Simulation summary

tetragonal LaOsC (space group P4/mmm) (NSP calculation) was studied in r2SCAN+rVV10, where its formation enthalpy equals -0.07 eV/atom.